DFT results

| Formula | System | Functional | Remark | Result |
|---|---|---|---|---|
| (100)-(2×1) Si0.5Ge0.5 with one Cl on each dimer atom | etch step (*Si)GeCl3 + Cl(g) → *Si• + GeCl4(g) (Cl• breaking the last Ge-Si back bond, from the Ge side; once the site has reacted with 2 Cl2), at a site where one Ge atom starts bonded to Cl at 2.17, Cl at 2.17, Cl at 2.17, Si at 2.52 Å, 1.22 nm² cell | transition-state theory on HSE06-D3(BJ)//r2SCAN+rVV10 with a ωB97M-V cluster correction | r2SCAN+rVV10 missed its lab check on barriers; includes the strain of a crowded layer; one random arrangement of the alloy; semilocal DFT tends to lower or remove radicals' barriers; without the halogen atom's spin-orbit coupling | log10 of the rate of passing over the activation barrier in s⁻¹ per available site, gas reactant at 1 Torr, 25 °C -1.9; log10 of the rate of passing over the activation barrier in s⁻¹ per available site, gas reactant at 1 Torr, 250 °C 0.7; log10 of the rate of passing over the activation barrier in s⁻¹ per available site, gas reactant at 1 Torr, 600 °C 2.1 |
| Ge(001)-(2×1):Cl surface, apart from the reacting sites | reaction Ge2H6(g) → Ge2H5* + H* (dissociative adsorption) at the two atoms of one dimer (bare Ge and bare Ge), 2.56 nm² cell | transition-state theory on RPBE//r2SCAN+rVV10 | r2SCAN+rVV10 missed its lab check on barriers | log10 of the gas-surface reaction rate in s⁻¹ per free site at a reactant gas pressure of 1 Torr and 300 °C -3.6; log10 of the gas-surface reaction rate in s⁻¹ per free site at a reactant gas pressure of 1 Torr and 400 °C -2.8; log10 of the gas-surface reaction rate in s⁻¹ per free site at a reactant gas pressure of 1 Torr and 500 °C -2.2 |
| β-Si3N4(0001) terminated with 6.0 NH2 and 6.0 NH groups per nm² | reaction N-Ti(NH2)(NMe2)2* + NH3 → N-Ti(NH2)2(NMe2)* + HNMe2 (co-reactant's ligand exchange; following N-H* + Ti(NMe2)4 → N-Ti(NMe2)3* + HNMe2 and then N-Ti(NMe2)3* + NH3 → N-Ti(NH2)(NMe2)2* + HNMe2; the grafted Ti is bonded to one NH of the surface), 1.50 nm² cell | transition-state theory on HSE06-D3(BJ)//r2SCAN+rVV10 with a ωB97M-V cluster correction | r2SCAN+rVV10 missed its lab check on barriers | log10 of the pseudo-first-order rate constant (s⁻¹) for reaction of a free site with the gas at 1 Torr and 100 °C -7.1; log10 of the pseudo-first-order rate constant (s⁻¹) for reaction of a free site with the gas at 1 Torr and 200 °C -5.1; log10 of the pseudo-first-order rate constant (s⁻¹) for reaction of a free site with the gas at 1 Torr and 300 °C -3.7; log10 of the pseudo-first-order rate constant (s⁻¹) for reaction of a free site with the gas at 1 Torr and 400 °C -2.7; common logarithm of the rate coefficient in s⁻¹ for reaction from the adsorbed state at T = 100 °C -0.9; common logarithm of the rate coefficient in s⁻¹ for reaction from the adsorbed state at T = 200 °C 1.8 |
| otherwise H-covered (11-20) surface of 4H-SiC | reaction H(g) + CH3* → CH4(g) (abstraction by a radical) at a surface Si atom, a neighbouring C bears H, 1.07 nm² cell | transition-state theory on rev-vdW-DF2//r2SCAN+rVV10 | r2SCAN+rVV10 missed its lab check on barriers | log10 of the gas-surface reaction rate in s⁻¹ per free site at a reactant gas pressure of 1 Torr and 1100 °C 2.9; log10 of the gas-surface reaction rate in s⁻¹ per free site at a reactant gas pressure of 1 Torr and 1350 °C 3.3; log10 of the gas-surface reaction rate in s⁻¹ per free site at a reactant gas pressure of 1 Torr and 1600 °C 3.6 |
| α-cristobalite SiO2(101) with 4.9 single silanols per nm² | etch step (*O)SiF2(CH3) + HCl(g) → *OH + SiClF2(CH3)(g) (HCl breaking the last Si-O back bond), 1.63 nm² cell | transition-state theory on RPBE//r2SCAN+rVV10 | r2SCAN+rVV10 missed its lab check on barriers; this method's largest rise lies between other states | log₁₀[r(1 Torr, 25 °C)/s⁻¹] for reaction from the gas phase (r per free site) -21.3; log₁₀[r(1 Torr, 250 °C)/s⁻¹] for reaction from the gas phase (r per free site) -11.4; log₁₀[r(1 Torr, 600 °C)/s⁻¹] for reaction from the gas phase (r per free site) -6.0 |
| (0001) surface of LaF3 | ligand transfer F* + BCl3 → Cl* + BFCl2, which hands Cl to a top La atom (originally bonded to 9 F; already with 1 Cl in place of as many F), 1.33 nm² cell | transition-state theory on RPBE//r2SCAN+rVV10 | r2SCAN+rVV10 missed its lab check on barriers; a lower path may exist; other bonds change too | log10 of the rate of passing over the activation barrier in s⁻¹ per available site, gas reactant at 1 Torr, 350 °C -3.9 |
| fluorinated (-111) surface of monoclinic ZrO2 with 18.0 F atoms per nm² | ligand transfer F* + NbCl5 → Cl* + NbFCl4, which hands Cl to a top Zr atom (originally bonded to 5 F and 3 O), 1.33 nm² cell | transition-state theory on HSE06-D3(BJ)//r2SCAN+rVV10 | r2SCAN+rVV10 missed its lab check on barriers; a higher saddle may lie on the way; the products lie above the transition state; the starting site has a lower form; the surface is metastable, as it has a lower form | log10 of the rate of passing over the activation barrier in s⁻¹ per available site, gas reactant at 1 Torr, 150 °C 3.9; log10 of the rate of passing over the activation barrier in s⁻¹ per available site, gas reactant at 1 Torr, 250 °C 3.1; log10 of the rate of passing over the activation barrier in s⁻¹ per available site, gas reactant at 1 Torr, 350 °C 2.5; log10 of the unimolecular rate constant in s⁻¹ at 150 °C, adsorbed state to transition state 6.0; log10 of the unimolecular rate constant in s⁻¹ at 250 °C, adsorbed state to transition state 7.1; log10 of the unimolecular rate constant in s⁻¹ at 350 °C, adsorbed state to transition state 7.9 |
| silicon (100) surface in the 2×1 reconstruction with one fluorine atom at each end of every dimer | etch step (*Si)2SiF2 + Br2(g) → (*Si)SiBrF2 + *SiBr (Br2 breaking the Si-Si back bond; once the site has reacted with 1 F2), 1.18 nm² cell | transition-state theory on r2SCAN+rVV10 | this method missed its lab check on barriers; a lower path may exist | log₁₀[r(1 Torr, 25 °C)/s⁻¹] for reaction from the gas phase (r per free site) -5.1; log₁₀[r(1 Torr, 250 °C)/s⁻¹] for reaction from the gas phase (r per free site) -2.1; log₁₀[r(1 Torr, 600 °C)/s⁻¹] for reaction from the gas phase (r per free site) -0.4; common logarithm of the rate coefficient in s⁻¹ for crossing the barrier from the adsorbed state at 25 °C 1.4; common logarithm of the rate coefficient in s⁻¹ for crossing the barrier from the adsorbed state at 250 °C 5.9; common logarithm of the rate coefficient in s⁻¹ for crossing the barrier from the adsorbed state at 600 °C 8.4 |
| non-crystalline Si2N2O with functional groups at areal densities of 1.7 nm⁻² (NH2), 3.4 nm⁻² (OH) and 3.4 nm⁻² (NH) | etch step (*O)Si(OH)3 + H2O(g) → *OH + Si(OH)4(g) (H2O breaking the last Si-O back bond; once the site has reacted with 2 H2O), at the Si that starts bonded to O at 1.62, O at 1.62, O at 1.63 and O at 1.63 Å, whose 1.62 Å bond breaks, 1.18 nm² cell | transition-state theory on rev-vdW-DF2//r2SCAN+rVV10 | r2SCAN+rVV10 missed its lab check on barriers; its edge-sharing tetrahedra may be unusually reactive; one patch of a glass that a learned potential made; one site of one small amorphous model; the surface is metastable, as it has a lower form | log₁₀[r(1 Torr, 25 °C)/s⁻¹] for reaction from the gas phase (r per free site) -14.5; log₁₀[r(1 Torr, 250 °C)/s⁻¹] for reaction from the gas phase (r per free site) -7.7; log₁₀[r(1 Torr, 600 °C)/s⁻¹] for reaction from the gas phase (r per free site) -4.0; common logarithm of the rate coefficient in s⁻¹ for crossing the barrier from the adsorbed state at 25 °C -11.8; common logarithm of the rate coefficient in s⁻¹ for crossing the barrier from the adsorbed state at 250 °C -1.7; common logarithm of the rate coefficient in s⁻¹ for crossing the barrier from the adsorbed state at 600 °C 3.7 |